Formula & Space group & Case & Functional & Remark & Result \\
\hline
Cr$_{2}$ScSi$_{2}$ & I4/mmm & - & TASK & not the ground state & density of states within about 0.2 eV of the Fermi level 0.472 states/eV per atom; largest spin moment on one atom 3.225 μB \\
CuPdSc$_{2}$ & P4/mmm & - & LDA & - & density of states within about 0.2 eV of the Fermi level 0.734 states/eV per atom; mean Fermi velocity 4.754 10⁵ m/s \\
ordered CuCdS$_{0.5}$Se$_{1.5}$ & Cmmm & in the unit cell of Cu$_{2}$Ge$_{2}$SSe$_{3}$ & HSE06 & - & density of states within about 0.2 eV of the Fermi level 0.336 states/eV per atom \\
Al$_{2}$As$_{5}$B$_{2}$Sb & R3m & - & r2SCAN & - & density of states within about 0.2 eV of the Fermi level 0.378 states/eV per atom \\
Co$_{5}$Ge$_{3}$ & Cmmm & under biaxial strain of -1.2% in the (010) plane & PBEsol & - & density of states within about 0.2 eV of the Fermi level 0.637 states/eV per atom; spin polarisation near the Fermi level -0.16 %; largest spin moment on one atom 0.357 μB; energy relative to the unstrained cell 4.286 meV/atom; mean in-plane stress, positive in tension -4.947 GPa \\
Ag$_{2}$CoGaSc$_{4}$ & R$\bar{3}$m & in the unit cell of Sc$_{4}$CoCu$_{2}$Ga & r2SCAN & - & density of states within about 0.2 eV of the Fermi level 0.594 states/eV per atom \\
AlAu$_{3}$ & I4/mmm & in the unit cell of Pd$_{3}$Al & r2SCAN & - & density of states within about 0.2 eV of the Fermi level 0.252 states/eV per atom; mean Fermi velocity 13.22 10⁵ m/s \\
MnRh$_{2}$Ti & P4/mmm & - & LDA (VWN) & not the ground state & density of states within about 0.2 eV of the Fermi level 0.880 states/eV per atom; mean Fermi velocity 3.357 10⁵ m/s; spin polarisation near the Fermi level 2.35 %; largest spin moment on one atom 3.225 μB \\
CuF$_{6}$Tc & R$\bar{3}$ & under biaxial strain of +0.75% in the (0001) plane & PBEsol & doubtful: the average over energy may be far from the value at the Fermi level itself, and can even change the other way & density of states within about 0.2 eV of the Fermi level 1.533 states/eV per atom \\
PbTaY & P4/nmm & in the unit cell of YTaGe & r2SCAN & - & density of states within about 0.2 eV of the Fermi level 0.793 states/eV per atom \\
cubic Laves phase Ni$_{2}$Sc & - & at 2.5 GPa & LDA & - & density of states within about 0.2 eV of the Fermi level 0.654 states/eV per atom \\
NbW & Cmmm & - & vdW-DF-cx & - & density of states within about 0.2 eV of the Fermi level 0.623 states/eV per atom; mean Fermi velocity 7.561 10⁵ m/s \\
BaO$_{6}$RhS & P312 & sheared by +1.5% between the [0001] and [11$\bar{2}$0] axes & AM05 & - & density of states within about 0.2 eV of the Fermi level 0.665 states/eV per atom; largest spin moment on one atom 0.042 μB \\
Au$_{3}$Li$_{4}$ & Immm & - & PBEsol & - & density of states within about 0.2 eV of the Fermi level 0.266 states/eV per atom \\
CCuMn$_{2}$ & R$\bar{3}$m & in the unit cell of Mn$_{2}$ZnC & AM05 & - & density of states within about 0.2 eV of the Fermi level 0.584 states/eV per atom; mean Fermi velocity 2.774 10⁵ m/s; spin polarisation near the Fermi level -13.24 %; largest spin moment on one atom 2.494 μB \\
HfIr$_{2}$Mn & Fm$\bar{3}$m & - & OFR2 & - & density of states within about 0.2 eV of the Fermi level 0.299 states/eV per atom; mean Fermi velocity 4.032 10⁵ m/s; spin polarisation near the Fermi level 2.88 %; largest spin moment on one atom 3.926 μB \\
Fe5PtCoNi3 & P4mm & +1.6% biaxial strain in the (001) plane & optB88-vdW & - & density of states within about 0.2 eV of the Fermi level 0.881 states/eV per atom; spin polarisation near the Fermi level -57.52 %; largest spin moment on one atom 2.677 μB \\
CoFe$_{3}$NiPd & P3m1 & - & MS-PBEl & - & density of states within about 0.2 eV of the Fermi level 0.663 states/eV per atom; spin polarisation near the Fermi level -61.41 %; largest spin moment on one atom 2.790 μB \\
Cu$_{3}$P$_{2}$Y & P$\bar{3}$m1 & - & rev-vdW-DF2 & - & density of states within about 0.2 eV of the Fermi level 0.081 states/eV per atom \\
β-MnNi & - & [001] axis strained uniaxially by +1% & PBEsol & - & density of states within about 0.2 eV of the Fermi level 0.774 states/eV per atom; mean Fermi velocity 3.299 10⁵ m/s; spin polarisation near the Fermi level -64.62 %; largest spin moment on one atom 3.420 μB; energy relative to the unstrained cell -0.074 meV/atom; uniaxial stress, positive in tension 0.094 GPa \\
Rh$_{7}$V & P$\bar{6}$m2 & - & PBEsol & - & density of states within about 0.2 eV of the Fermi level 1.149 states/eV per atom; shear modulus (Hill average) 130.6 GPa; Young's modulus (Hill average) 340.9 GPa; elastic constant C11 493.4 GPa; elastic constant C12 186.4 GPa; elastic constant C13 180.3 GPa \\
hcp Al & - & at 5 GPa & GW (G₀W₀@PBEsol) & - & density of states within about 0.2 eV of the Fermi level 0.394 states/eV per atom; mean Fermi velocity 14.70 10⁵ m/s \\
V3NiGe2Si2 & Pmm2 & - & PBEsol & - & density of states within about 0.2 eV of the Fermi level 0.700 states/eV per atom \\
ordered Sr$_{0.5}$Ca$_{0.5}$NiAl$_{3}$ & Amm2 & - & PBEsol & - & density of states within about 0.2 eV of the Fermi level 0.507 states/eV per atom \\